Simulation summary

[r2SCAN] Ba2TiTaO6 (P4/mmm, #123), -1% biaxial strain in the (110) plane: density of states within about 0.2 eV of the Fermi energy = 0.223 states/eV per atom
[LDA] RuCo4Ni2 (Cm, #8), -0.8% biaxial strain in the (010) plane: density of states within about 0.2 eV of the Fermi energy = 1.420 states/eV per atom, spin polarization near the Fermi level = -19.48 %, maximum atom-resolved spin moment = 1.367 Bohr magnetons
[PBE] CoPdNi2 (Pmm2), +2.4% biaxial strain in the (010) plane: density of states within about 0.2 eV of the Fermi energy = 1.426 states/eV per atom, mean Fermi speed = 2.042 10⁵ m/s, spin polarization near the Fermi level = -78.13 %, maximum atom-resolved spin moment = 1.885 Bohr magnetons
[PBEsol] Au4NI (I-4m2): density of states within about 0.2 eV of the Fermi energy = 0.178 states/eV per atom
[LDA] Al2In2N3As (P3m1, #156): density of states within about 0.2 eV of the Fermi energy = 0.100 states/eV per atom
[revPBE] B2 HfRu: density of states within about 0.2 eV of the Fermi energy = 0.231 states/eV per atom, mean Fermi speed = 6.659 10⁵ m/s, G_VRH = 97.19 GPa, Young's modulus E in the Hill approximation = 249.9 GPa, c11 = 370.8 GPa, c12 = 106.4 GPa
[r2SCAN] IrPdNi2Si2Ge2 (Pm, #6): density of states within about 0.2 eV of the Fermi energy = 0.290 states/eV per atom
[vdW-DF] Pt2Pd2GeSi3 (Pm, #6), +1% biaxial strain in the (001) plane: density of states within about 0.2 eV of the Fermi energy = 0.272 states/eV per atom
[LDA] ordered NbAs0.25P0.75 (C2, #5), +3% shear strain between [001] and [010] (remark: doubtful): density of states within about 0.2 eV of the Fermi energy = 0.111 states/eV per atom
[PBEsol] triiron tetraselenide (C2/m, #12), +0.8% biaxial strain in the (010) plane: density of states within about 0.2 eV of the Fermi energy = 0.882 states/eV per atom, spin polarization near the Fermi level = -34.01 %, maximum atom-resolved spin moment = 1.590 Bohr magnetons; vs lab value: unstrained Fe3Se4 (monoclinic, pseudo NiAs type, C2/m): ordered moment 2.89 μB (powder, for Fe, 4.2 K, Fe(1) site, 2(c), neutron diffraction)
[BLYP] YCoGa5 (P4/mmm, #123), at 1.5 GPa: density of states within about 0.2 eV of the Fermi energy = 0.304 states/eV per atom
[PBEsol] simple cubic elemental bismuth: density of states within about 0.2 eV of the Fermi energy = 0.579 states/eV per atom